Within PET-MAD-S 1.6 (machine-learned potential), Cd₂LaPt intermetallic (No. 63) is found to have a G_VRH of 21.92 GPa, an aggregate Young's modulus Y (VRH) of 59.63 GPa, a Poisson's ratio ν_H in the Hill approximation of 0.360, a longitudinal sound speed in the polycrystalline material of 3.163 km/s, a polycrystalline transverse sound velocity of 1.480 km/s and a Debye temperature from elastic wave velocities of 174.0 K. Within PET-MAD-S 1.6 (machine-learned potential), radium nickel chloride (RaNiCl₆) (No. 166) (at the lattice parameters of RaPdCl₆) is found to have a G_VRH of 10.74 GPa, an aggregate Young's modulus Y (VRH) of 27.03 GPa, a C11 of 22.85 GPa, a C12 of 8.13 GPa, a C13 of 15.59 GPa and a C33 of 72.23 GPa. lanthanum ruthenium silicide (LaRuSi₂) (No. 63) was studied in SevenNet-l3i5 (machine-learned potential), where its G_VRH equals 38.74 GPa, its aggregate Young's modulus Y (VRH) equals 103.1 GPa, its Poisson's ratio ν_H in the Hill approximation equals 0.330, its longitudinal sound speed in the polycrystalline material equals 4.942 km/s, its polycrystalline transverse sound velocity equals 2.488 km/s and its Debye temperature from elastic wave velocities equals 307.8 K. Within SevenNet-l3i5 (machine-learned potential), hafnium iridium silicide (Hf₃Ir₄Si₄) (No. 71) is found to have a G_VRH of 49.98 GPa, an aggregate Young's modulus Y (VRH) of 139.8 GPa, a Poisson's ratio ν_H in the Hill approximation of 0.399, a longitudinal sound speed in the polycrystalline material of 4.676 km/s, a polycrystalline transverse sound velocity of 1.920 km/s and a Debye temperature from elastic wave velocities of 258.0 K. cesium silver arsenide (Cs₅AgAs₂) (No. 166) was studied in PET-OMat-S+D3(BJ) (machine-learned potential), where its G_VRH equals 6.29 GPa, its aggregate Young's modulus Y (VRH) equals 16.56 GPa, its C11 equals 26.82 GPa, its C12 equals 14.00 GPa, its C13 equals 4.80 GPa and its C33 equals 34.58 GPa. cesium lutetium zinc fluoride (CsLuZnF₆) (No. 149) was studied in optB88-vdW, where its G_VRH equals 13.04 GPa, its aggregate Young's modulus Y (VRH) equals 35.11 GPa, its C11 equals 75.11 GPa, its C12 equals 46.52 GPa and its C13 equals 26.90 GPa. Within MACE-MPA-0 (machine-learned potential), Cs₂Al₂Se₃S (No. 6) is found to have a G_VRH of 5.42 GPa, an aggregate Young's modulus Y (VRH) of 14.00 GPa, a Poisson's ratio ν_H in the Hill approximation of 0.291, a longitudinal sound speed in the polycrystalline material of 2.386 km/s, a polycrystalline transverse sound velocity of 1.296 km/s and a Debye temperature from elastic wave velocities of 128.2 K. WPt4 (I4/m) was studied in EAM (force field), where its G_VRH equals 37.44 GPa, its aggregate Young's modulus Y (VRH) equals 106.3 GPa, its C11 equals 266.3 GPa, its C12 equals 199.4 GPa, its C13 equals 206.6 GPa and its C33 equals 244.1 GPa. VRuCoGa (P4mm) was studied in PET-OMat-S (machine-learned potential), where its G_VRH equals 84.33 GPa, its aggregate Young's modulus Y (VRH) equals 221.2 GPa, its C11 equals 282.6 GPa, its C12 equals 159.7 GPa, its C13 equals 149.0 GPa and its C33 equals 279.4 GPa. Within SevenNet-0 (machine-learned potential), SrMnPb intermetallic (No. 129) (remark: not the ground state) is found to have a G_VRH of 14.22 GPa, an aggregate Young's modulus Y (VRH) of 36.51 GPa, a C11 of 53.34 GPa, a C12 of 16.71 GPa, a C13 of 20.37 GPa and a C33 of 35.53 GPa. Within PET-OMat-S (machine-learned potential), ZrTa2Fe3 (P4/mmm) is found to have a G_VRH of 60.47 GPa, an aggregate Young's modulus Y (VRH) of 163.6 GPa, a C11 of 284.1 GPa, a C12 of 134.3 GPa, a C13 of 136.8 GPa and a C33 of 282.3 GPa. Within SevenNet-l3i5 (machine-learned potential), HfTiRhAg₃ intermetallic (No. 99) is found to have a G_VRH of 24.27 GPa, an aggregate Young's modulus Y (VRH) of 68.30 GPa, a C11 of 135.5 GPa, a C12 of 132.5 GPa, a C13 of 103.1 GPa and a C33 of 157.9 GPa. AgZn₅ intermetallic (No. 189) was studied in PET-OMAD-S (machine-learned potential), where its G_VRH equals 40.38 GPa, its aggregate Young's modulus Y (VRH) equals 107.5 GPa, its C11 equals 156.0 GPa, its C12 equals 82.15 GPa, its C13 equals 83.39 GPa and its C33 equals 148.3 GPa. BaInSiF (No. 129) was studied in PET-MAD-S 1.6 (machine-learned potential), where its G_VRH equals 22.22 GPa, its aggregate Young's modulus Y (VRH) equals 56.95 GPa, its C11 equals 85.15 GPa, its C12 equals 29.09 GPa, its C13 equals 31.09 GPa and its C33 equals 50.20 GPa. Within r2SCAN meta-GGA, Li₂MgSiS₂Te₂ (No. 5) is found to have a G_VRH of 16.22 GPa, an aggregate Young's modulus Y (VRH) of 42.43 GPa, a Poisson's ratio ν_H in the Hill approximation of 0.308, a longitudinal sound speed in the polycrystalline material of 4.253 km/s and a polycrystalline transverse sound velocity of 2.240 km/s. CoPtPd₅ intermetallic (No. 160) was studied in EAM (force field), where its G_VRH equals 59.76 GPa, its aggregate Young's modulus Y (VRH) equals 164.3 GPa, its C11 equals 319.9 GPa, its C12 equals 180.8 GPa, its C13 equals 161.2 GPa and its C33 equals 316.4 GPa. Within PET-OMat-S (machine-learned potential), YTi4Mn5 (P4/mmm) is found to have a G_VRH of 42.09 GPa, an aggregate Young's modulus Y (VRH) of 109.8 GPa, a C11 of 184.2 GPa, a C12 of 57.59 GPa, a C13 of 64.01 GPa and a C33 of 120.1 GPa. Ba₂AsBr (No. 166) was studied in PBEsol+D3(BJ), where its G_VRH equals 19.22 GPa, its aggregate Young's modulus Y (VRH) equals 49.09 GPa, its C11 equals 67.23 GPa, its C12 equals 21.44 GPa and its C13 equals 28.98 GPa. Within MACE-MPA-0 (machine-learned potential), CaGaNO (Pca21) is found to have a G_VRH of 37.99 GPa, an aggregate Young's modulus Y (VRH) of 101.3 GPa, a Poisson's ratio ν_H in the Hill approximation of 0.333, a longitudinal sound speed in the polycrystalline material of 6.141 km/s, a polycrystalline transverse sound velocity of 3.075 km/s and a Debye temperature from elastic wave velocities of 421.7 K. Within optB88-vdW, Pb₄Po₃Te (No. 221) is found to have a G_VRH of 22.74 GPa, an aggregate Young's modulus Y (VRH) of 57.37 GPa, a C11 of 109.4 GPa, a C12 of 5.43 GPa and a C44 of 12.08 GPa. cesium tetrafluoromanganate(II) (Cs₂MnF₄) (No. 139) was studied in MACE-MPA-0 (machine-learned potential), where its G_VRH equals 15.25 GPa, its aggregate Young's modulus Y (VRH) equals 39.80 GPa, its Poisson's ratio ν_H in the Hill approximation equals 0.305, its longitudinal sound speed in the polycrystalline material equals 3.488 km/s, its polycrystalline transverse sound velocity equals 1.847 km/s and its Debye temperature from elastic wave velocities equals 222.6 K. Within PET-MAD-S 1.6 (machine-learned potential), Mg₂Ge₂P₃As (No. 38) (50% unlike-species pairs, P1 ordering) is found to have a G_VRH of 22.63 GPa, an aggregate Young's modulus Y (VRH) of 59.81 GPa, a highest Γ-point phonon frequency of the simulation cell of 457.9 cm⁻¹, a configurational energy (C2 ordering taken as zero) of 109.8 meV atom⁻¹, a Poisson's ratio ν_H in the Hill approximation of 0.322 and a longitudinal sound speed in the polycrystalline material of 5.163 km/s. Within PET-OMat-S (machine-learned potential), La₄PTe₃ (No. 166) is found to have a G_VRH of 27.08 GPa, an aggregate Young's modulus Y (VRH) of 70.07 GPa, a total-energy difference E − E_Cmmm of 1.15 meV atom⁻¹, a Poisson's ratio ν_H in the Hill approximation of 0.294, a longitudinal sound speed in the polycrystalline material of 3.861 km/s and a polycrystalline transverse sound velocity of 2.086 km/s. Within PET-OMat-S (machine-learned potential), ordered ScAs₀.₇₅P₀.₂₅ (No. 221) is found to have a G_VRH of 52.79 GPa, an aggregate Young's modulus Y (VRH) of 131.1 GPa, a C11 of 191.8 GPa, a C12 of 31.11 GPa, a C44 of 39.61 GPa and a Poisson's ratio ν_H in the Hill approximation of 0.242.